## CsKGeSeS2 [C2/m]
r2SCAN+rVV10 results
K quadrupolar coupling magnitude: 1.11 MHz
highest NQR transition frequency for K: 0.578 MHz
electric field gradient Vzz at Ge: -8.67 ×10²¹ V/m²
Ge-site field-gradient asymmetry parameter: 0.85
Ge quadrupolar coupling magnitude: 41.1 MHz
highest NQR transition frequency for Ge: 6.43 MHz

## Mo3WTe6Se2 [P-6m2]
r2SCAN+rVV10 results
heat of formation: -0.36 eV per atom